Relaxed structures from a DFT study of interstitial Ru at the 90° Shockley partial in Si (Fd-3m)

They can include metastable forms and reference structures, such as a clean host or a free molecule. Learned potentials proposed many of the starting structures, and made any amorphous part.

The defect in the dipole's cell (RuSi576), relaxed in r2SCAN:
577
Lattice="18.8602 -18.9094 0.0129 21.0645 18.9094 -0.0214 0 0 15.3992" pbc="T T T"
Si 19.647 -16.156 0.023
Si 21.834 -15.356 0.022
Si 15.075 -12.999 0.018
Si 21.738 -13.001 0.015
Si 17.296 -12.206 0.019
Si 23.921 -12.176 0.012
Si 10.552 -9.872 0.021
Si 17.261 -9.841 0.014
Si 23.887 -9.839 0.006
Si 19.486 -9.057 0.011
Si 19.514 -6.696 0.009
Si 28.304 -5.998 0.009
Si 8.26 -5.889 0.013
Si 15.069 -5.899 0.006
Si 21.741 -5.91 0.004
Si 28.33 -3.677 0.017
Si 21.846 -3.551 0.001
Si 8.188 -3.515 0.002
Si 15.168 -3.532 0.004
Si 3.683 -2.762 0.024
Si 17.44 -2.756 0.002
Si 17.743 -0.406 0.011
Si 1.098 0.393 0.035
Si 20.264 2.745 0.005
Si 34.022 2.713 0.015
Si 7.346 2.787 0.003
Si 13.747 2.896 0.016
Si 29.347 3.419 0.037
Si 22.515 3.537 0.006
Si 36.235 3.546 0.008
Si 15.954 3.613 0.005
Si 29.369 5.82 0.024
Si 22.62 5.896 0.005
Si 16.013 5.95 0.007
Si 31.614 6.634 0.006
Si 18.225 6.713 0.002
Si 24.866 6.669 0.01
Si 24.894 9.037 0.007
Si 18.245 9.059 0.005
Si 20.455 9.848 0.001
Si 27.129 9.823 0.017
Si 13.836 9.855 0.022
Si 13.803 12.198 0.046
Si 20.42 12.204 -0.001
Si 27.104 12.199 0.005
Si 16.011 12.947 -0.01
Si 22.631 12.991 -0.001
Si 22.539 15.349 -0.002
Si 18.1 16.136 -0.007
Si 30.4 -2.621 0.08
Si 3.361 -0.402 0.086
Si 7.637 0.424 0.074
Ru 29.71 -0.373 0.202
Si 13.352 0.614 0.262
Si 11.14 0.616 1.256
Si 31.505 -0.376 1.45
Si 11.721 -3.428 1.807
Si 27.645 -0.559 1.849
Si 33.728 -0.585 1.833
Si 10.583 2.867 1.76
Si 16.333 -16.145 1.949
Si 18.533 -15.349 1.95
Si 18.425 -12.994 1.942
Si 25.029 -12.961 1.923
Si 13.909 -12.253 1.945
Si 20.631 -12.208 1.939
Si 13.897 -9.862 1.934
Si 20.59 -9.854 1.934
Si 27.189 -9.815 1.904
Si 16.136 -9.063 1.941
Si 22.795 -9.062 1.933
Si 29.409 -9.086 1.925
Si 9.432 -9.047 1.946
Si 29.396 -6.763 1.928
Si 16.167 -6.687 1.941
Si 22.812 -6.717 1.931
Si 9.436 -6.642 1.933
Si 18.412 -5.909 1.936
Si 25.021 -5.949 1.922
Si 11.687 -5.827 1.871
Si 25.088 -3.608 1.929
Si 18.517 -3.544 1.937
Si 27.292 -2.878 1.939
Si 33.751 -2.919 1.94
Si 20.769 -2.756 1.925
Si 14.057 -2.702 1.907
Si 21.061 -0.405 1.906
Si 23.344 0.377 1.853
Si 37.731 0.406 1.922
Si 23.629 2.729 1.916
Si 4.083 2.757 1.938
Si 16.968 2.759 1.933
Si 32.765 3.387 1.944
Si 19.195 3.546 1.93
Si 25.924 3.476 1.92
Si 6.234 3.605 1.907
Si 12.715 3.732 1.92
Si 32.735 5.804 1.931
Si 19.297 5.902 1.927
Si 25.994 5.856 1.925
Si 12.736 6.039 1.928
Si 21.522 6.694 1.927
Si 8.347 6.77 1.861
Si 14.946 6.754 1.93
Si 28.268 9.023 1.94
Si 14.945 9.085 1.937
Si 21.555 9.054 1.927
Si 23.781 9.841 1.928
Si 17.149 9.852 1.928
Si 17.113 12.194 1.926
Si 23.756 12.206 1.927
Si 19.307 12.99 1.925
Si 25.98 13.004 1.929
Si 19.211 15.341 1.919
Si 21.399 16.14 1.921
Si 21.098 18.5 1.929
Si 31.557 -5.893 1.975
Si 4.837 -3.539 1.953
Si 31.495 -3.515 1.997
Si 7.061 -2.71 1.96
Si 14.532 -0.374 2.007
Si 4.49 0.41 2.006
Si 16.749 0.404 1.956
Si 30.409 2.69 2.046
Si 28.255 6.623 1.961
Si 6.801 -0.343 2.11
Si 29.774 0.453 2.6
Si 11.239 -0.344 3.463
Si 9.473 3.683 3.695
Si 26.087 -9.076 3.838
Si 26.084 -6.75 3.848
Si 12.794 -6.632 3.827
Si 24.06 -2.772 3.847
Si 10.661 -2.651 3.755
Si 24.329 -0.419 3.808
Si 26.572 0.324 3.752
Si 34.443 0.389 3.831
Si 13.689 2.783 3.825
Si 22.527 3.534 3.839
Si 36.24 3.548 3.85
Si 22.63 5.899 3.845
Si 9.453 6.008 3.763
Si 18.208 6.69 3.85
Si 24.877 6.677 3.843
Si 11.645 6.775 3.849
Si 18.235 9.041 3.848
Si 24.91 9.054 3.847
Si 20.413 12.193 3.849
Si 27.146 12.249 3.849
Si 22.621 12.981 3.85
Si 22.522 15.338 3.846
Si 19.655 -16.15 3.876
Si 21.84 -15.348 3.875
Si 15.08 -13 3.867
Si 21.737 -12.998 3.865
Si 17.301 -12.21 3.867
Si 23.929 -12.2 3.858
Si 10.552 -9.87 3.867
Si 23.888 -9.859 3.855
Si 17.265 -9.847 3.862
Si 19.488 -9.063 3.859
Si 12.78 -9.032 3.851
Si 19.516 -6.703 3.857
Si 28.3 -6.043 3.854
Si 15.055 -5.871 3.864
Si 21.738 -5.912 3.854
Si 8.323 -5.808 3.867
Si 28.309 -3.738 3.86
Si 21.836 -3.555 3.852
Si 34.821 -3.621 3.894
Si 15.128 -3.493 3.868
Si 8.313 -3.393 3.857
Si 3.658 -2.771 3.869
Si 17.42 -2.742 3.863
Si 3.345 -0.41 3.875
Si 17.726 -0.392 3.915
Si 36.69 -0.406 3.854
Si 1.114 0.401 3.856
Si 13.435 0.425 3.9
Si 19.999 0.394 3.861
Si 20.274 2.746 3.85
Si 27.01 2.671 3.87
Si 34.022 2.731 3.855
Si 7.301 2.889 3.859
Si 15.903 3.56 3.853
Si 29.362 5.838 3.925
Si 15.991 5.914 3.852
Si 31.617 6.637 3.862
Si 11.637 9.095 3.854
Si 20.445 9.837 3.851
Si 13.84 9.863 3.854
Si 27.149 9.858 3.855
Si 13.812 12.201 3.867
Si 16.018 12.952 3.865
Si 18.116 16.141 3.851
Si 30.424 -2.816 4.015
Si 29.332 3.443 3.996
Si 7.71 0.599 4.127
Si 29.821 -0.607 4.696
Si 9.914 0.605 5.125
Si 27.623 -0.635 5.6
Si 10.451 2.85 5.627
Si 11.712 -3.436 5.74
Si 33.436 -0.438 5.746
Si 23.305 0.395 5.748
Si 8.359 6.743 5.713
Si 16.319 -16.151 5.805
Si 18.524 -15.356 5.803
Si 18.421 -12.998 5.797
Si 25.026 -12.95 5.797
Si 13.949 -12.204 5.792
Si 20.628 -12.212 5.792
Si 20.585 -9.858 5.787
Si 13.917 -9.83 5.775
Si 27.193 -9.834 5.758
Si 22.792 -9.069 5.779
Si 29.398 -9.069 5.79
Si 9.43 -9.05 5.793
Si 16.152 -9.049 5.785
Si 16.178 -6.682 5.78
Si 22.805 -6.725 5.78
Si 29.391 -6.748 5.797
Si 9.435 -6.649 5.789
Si 25.014 -5.96 5.774
Si 31.59 -5.987 5.826
Si 18.42 -5.907 5.781
Si 11.682 -5.834 5.765
Si 4.819 -3.556 5.786
Si 25.063 -3.629 5.778
Si 18.524 -3.548 5.778
Si 27.268 -2.923 5.773
Si 20.772 -2.754 5.776
Si 33.697 -2.801 5.788
Si 7.029 -2.714 5.774
Si 14.019 -2.696 5.817
Si 21.065 -0.405 5.777
Si 4.324 0.402 5.83
Si 16.594 0.411 5.842
Si 37.772 0.407 5.768
Si 23.602 2.744 5.773
Si 4.085 2.766 5.788
Si 16.955 2.756 5.781
Si 19.191 3.539 5.773
Si 25.879 3.51 5.768
Si 32.874 3.519 5.804
Si 6.241 3.624 5.803
Si 12.663 3.585 5.752
Si 12.706 5.93 5.758
Si 19.295 5.899 5.774
Si 25.974 5.881 5.774
Si 32.792 5.889 5.785
Si 14.912 6.714 5.771
Si 21.524 6.685 5.771
Si 28.223 6.674 5.812
Si 21.554 9.046 5.774
Si 14.927 9.059 5.776
Si 28.255 9.055 5.79
Si 17.143 9.816 5.775
Si 23.78 9.828 5.774
Si 17.119 12.156 5.776
Si 23.75 12.194 5.772
Si 19.307 12.982 5.775
Si 25.971 12.989 5.774
Si 19.222 15.337 5.775
Si 21.411 16.14 5.777
Si 21.152 18.507 5.777
Si 31.559 -3.664 5.865
Si 6.533 -0.378 5.887
Si 14.271 -0.334 5.945
Si 30.65 2.693 5.897
Si 31.263 0.392 6.193
Si 9.821 -0.376 7.31
Si 10.41 -2.685 7.598
Si 24.405 -0.413 7.642
Si 26.697 0.337 7.563
Si 34.519 0.361 7.645
Si 9.47 3.672 7.587
Si 9.444 5.994 7.639
Si 19.652 -16.154 7.73
Si 21.838 -15.352 7.726
Si 15.076 -12.999 7.723
Si 21.743 -12.995 7.717
Si 17.296 -12.206 7.722
Si 23.927 -12.167 7.713
Si 10.549 -9.866 7.721
Si 17.261 -9.841 7.716
Si 23.897 -9.826 7.707
Si 12.785 -9.054 7.702
Si 19.486 -9.057 7.712
Si 26.104 -9.045 7.683
Si 12.813 -6.669 7.678
Si 19.512 -6.696 7.711
Si 26.121 -6.706 7.696
Si 8.26 -5.888 7.713
Si 15.068 -5.897 7.706
Si 21.738 -5.908 7.706
Si 28.335 -5.94 7.718
Si 28.376 -3.596 7.724
Si 34.808 -3.634 7.689
Si 8.188 -3.515 7.702
Si 15.166 -3.531 7.704
Si 21.838 -3.549 7.706
Si 3.683 -2.764 7.728
Si 17.438 -2.754 7.703
Si 24.069 -2.761 7.698
Si 17.744 -0.404 7.709
Si 36.733 -0.415 7.685
Si 19.986 0.396 7.689
Si 20.261 2.746 7.702
Si 27.014 2.692 7.667
Si 34.024 2.701 7.729
Si 7.346 2.785 7.703
Si 13.749 2.895 7.714
Si 29.325 3.443 7.739
Si 22.512 3.537 7.701
Si 36.233 3.545 7.717
Si 15.954 3.618 7.702
Si 29.357 5.837 7.718
Si 22.618 5.896 7.702
Si 16.01 5.958 7.702
Si 31.609 6.642 7.706
Si 11.648 6.737 7.679
Si 18.226 6.712 7.702
Si 24.864 6.667 7.704
Si 24.893 9.036 7.703
Si 11.643 9.058 7.684
Si 18.244 9.057 7.706
Si 13.846 9.828 7.712
Si 20.454 9.845 7.701
Si 27.126 9.828 7.718
Si 13.823 12.158 7.736
Si 20.42 12.201 7.703
Si 27.102 12.202 7.705
Si 16.018 12.94 7.69
Si 22.631 12.988 7.701
Si 22.538 15.346 7.703
Si 18.106 16.13 7.694
Si 30.591 -2.852 7.831
Si 3.369 -0.403 7.799
Si 1.111 0.395 7.761
Si 7.638 0.423 7.774
Si 13.355 0.613 7.961
Si 31.16 -0.615 8.335
Si 11.142 0.614 8.954
Si 33.334 -0.611 9.405
Si 11.721 -3.427 9.507
Si 10.584 2.865 9.459
Si 18.425 -12.995 9.644
Si 25.028 -12.966 9.623
Si 13.896 -12.26 9.644
Si 20.632 -12.204 9.64
Si 13.892 -9.867 9.633
Si 20.595 -9.848 9.634
Si 27.185 -9.828 9.603
Si 16.131 -9.067 9.642
Si 29.402 -9.105 9.62
Si 9.43 -9.046 9.648
Si 22.803 -9.049 9.633
Si 29.395 -6.788 9.624
Si 16.163 -6.69 9.642
Si 22.827 -6.699 9.628
Si 9.435 -6.641 9.634
Si 18.408 -5.91 9.637
Si 25.041 -5.917 9.619
Si 11.686 -5.826 9.572
Si 25.128 -3.565 9.62
Si 18.51 -3.545 9.639
Si 33.745 -2.904 9.632
Si 20.76 -2.755 9.628
Si 27.343 -2.795 9.646
Si 14.057 -2.701 9.608
Si 21.039 -0.403 9.619
Si 27.575 -0.434 9.573
Si 23.307 0.387 9.576
Si 37.703 0.394 9.642
Si 23.617 2.736 9.618
Si 4.085 2.754 9.639
Si 16.967 2.764 9.633
Si 32.731 3.378 9.637
Si 19.197 3.546 9.631
Si 25.909 3.486 9.618
Si 6.235 3.602 9.607
Si 12.717 3.729 9.619
Si 32.72 5.794 9.627
Si 19.297 5.901 9.628
Si 25.987 5.862 9.623
Si 12.738 6.036 9.627
Si 21.523 6.692 9.628
Si 8.344 6.761 9.56
Si 14.947 6.752 9.633
Si 28.265 9.027 9.639
Si 14.945 9.083 9.645
Si 21.554 9.052 9.629
Si 23.781 9.836 9.628
Si 17.149 9.85 9.63
Si 17.109 12.193 9.632
Si 23.756 12.202 9.628
Si 19.303 12.987 9.628
Si 25.979 13.003 9.632
Si 19.203 15.337 9.626
Si 21.393 16.137 9.625
Si 21.081 18.496 9.642
Si 16.328 -16.154 9.655
Si 18.529 -15.351 9.653
Si 31.59 -6.028 9.699
Si 31.577 -3.712 9.746
Si 4.837 -3.541 9.655
Si 7.061 -2.712 9.661
Si 14.535 -0.373 9.708
Si 4.5 0.409 9.712
Si 16.752 0.407 9.657
Si 30.373 2.658 9.715
Si 28.247 6.629 9.66
Si 6.808 -0.345 9.813
Si 29.771 0.356 9.889
Si 11.24 -0.344 11.162
Si 34.223 0.319 11.442
Si 9.475 3.679 11.395
Si 26.085 -9.079 11.534
Si 26.084 -6.753 11.541
Si 12.791 -6.637 11.527
Si 28.297 -6.053 11.541
Si 28.325 -3.748 11.543
Si 21.84 -3.555 11.546
Si 24.065 -2.763 11.539
Si 10.661 -2.651 11.455
Si 24.312 -0.411 11.525
Si 36.55 -0.422 11.514
Si 26.539 0.357 11.509
Si 33.98 2.689 11.539
Si 13.689 2.784 11.526
Si 22.527 3.534 11.548
Si 36.206 3.522 11.543
Si 22.63 5.899 11.55
Si 9.453 6.003 11.462
Si 24.878 6.675 11.549
Si 11.646 6.769 11.547
Si 24.911 9.052 11.55
Si 22.52 15.335 11.546
Si 19.655 -16.152 11.575
Si 21.84 -15.348 11.574
Si 15.063 -13.02 11.564
Si 21.737 -12.999 11.564
Si 17.287 -12.221 11.565
Si 23.928 -12.202 11.557
Si 10.547 -9.879 11.567
Si 17.26 -9.856 11.561
Si 23.887 -9.86 11.553
Si 19.484 -9.066 11.558
Si 12.774 -9.037 11.55
Si 19.515 -6.706 11.554
Si 15.051 -5.873 11.564
Si 21.738 -5.91 11.551
Si 8.323 -5.809 11.568
Si 34.797 -3.611 11.595
Si 15.125 -3.495 11.569
Si 8.314 -3.394 11.558
Si 3.657 -2.773 11.569
Si 17.416 -2.742 11.565
Si 3.346 -0.412 11.575
Si 17.721 -0.391 11.622
Si 1.116 0.399 11.553
Si 13.437 0.426 11.6
Si 19.993 0.395 11.576
Si 20.273 2.747 11.555
Si 26.985 2.69 11.575
Si 7.303 2.886 11.558
Si 15.904 3.562 11.556
Si 29.353 5.816 11.611
Si 15.991 5.916 11.558
Si 31.605 6.625 11.559
Si 18.208 6.69 11.552
Si 18.234 9.041 11.551
Si 11.637 9.086 11.552
Si 13.845 9.838 11.58
Si 20.444 9.835 11.553
Si 27.15 9.854 11.559
Si 13.818 12.166 11.618
Si 20.411 12.192 11.552
Si 27.147 12.246 11.551
Si 16.006 12.959 11.566
Si 22.62 12.978 11.55
Si 18.093 16.141 11.551
Si 30.464 -2.895 11.656
Si 29.315 3.42 11.672
Si 7.716 0.597 11.828
Si 29.941 -0.63 12.011
Si 9.918 0.606 12.827
Si 27.811 -0.642 13.212
Si 10.452 2.851 13.329
Si 11.711 -3.438 13.44
Si 37.72 0.396 13.406
Si 8.358 6.742 13.411
Si 21.12 18.504 13.448
Si 16.308 -16.158 13.49
Si 18.515 -15.361 13.496
Si 18.416 -13.002 13.492
Si 25.025 -12.952 13.495
Si 13.932 -12.223 13.487
Si 20.624 -12.213 13.49
Si 20.585 -9.858 13.485
Si 13.91 -9.844 13.473
Si 27.19 -9.836 13.454
Si 9.43 -9.055 13.494
Si 16.145 -9.057 13.483
Si 22.793 -9.066 13.477
Si 29.397 -9.075 13.483
Si 29.386 -6.757 13.488
Si 9.435 -6.653 13.489
Si 16.176 -6.688 13.478
Si 22.811 -6.719 13.475
Si 18.419 -5.911 13.478
Si 25.021 -5.949 13.464
Si 31.566 -5.944 13.546
Si 11.681 -5.836 13.465
Si 4.821 -3.557 13.484
Si 18.526 -3.55 13.476
Si 25.088 -3.61 13.46
Si 27.302 -2.912 13.453
Si 20.775 -2.757 13.474
Si 33.66 -2.8 13.495
Si 7.03 -2.714 13.474
Si 14.017 -2.696 13.518
Si 21.07 -0.408 13.49
Si 33.329 -0.449 13.471
Si 4.328 0.402 13.525
Si 16.59 0.411 13.545
Si 23.317 0.39 13.472
Si 23.607 2.742 13.483
Si 4.086 2.765 13.486
Si 16.955 2.754 13.483
Si 19.191 3.54 13.476
Si 25.884 3.511 13.487
Si 32.832 3.474 13.488
Si 6.242 3.623 13.501
Si 12.663 3.586 13.453
Si 12.705 5.931 13.461
Si 19.295 5.899 13.476
Si 25.977 5.88 13.485
Si 32.773 5.855 13.48
Si 14.913 6.71 13.483
Si 21.524 6.685 13.475
Si 28.232 6.656 13.511
Si 21.554 9.046 13.476
Si 28.259 9.042 13.49
Si 14.928 9.053 13.499
Si 17.14 9.821 13.477
Si 23.781 9.828 13.476
Si 17.114 12.162 13.474
Si 23.751 12.193 13.472
Si 19.302 12.986 13.475
Si 25.972 12.988 13.474
Si 19.213 15.342 13.471
Si 21.404 16.14 13.472
Si 31.497 -3.605 13.617
Si 6.536 -0.379 13.585
Si 14.268 -0.334 13.647
Si 30.604 2.615 13.565
Si 31.08 0.25 13.799
Si 9.821 -0.376 15.011
Si 26.826 0.311 15.242
Si 10.41 -2.685 15.298
Si 24.48 -0.437 15.328
Si 34.54 0.389 15.281
Si 9.47 3.675 15.287
Si 9.444 5.998 15.34
Si 12.786 -9.057 15.4
Si 26.091 -9.063 15.379
Si 12.815 -6.671 15.376
Si 26.093 -6.732 15.392
Si 34.8 -3.629 15.377
Si 24.084 -2.774 15.39
Si 36.748 -0.405 15.359
Si 19.984 0.395 15.392
Si 27.043 2.678 15.378
Si 11.647 6.744 15.38
Si 11.64 9.067 15.386
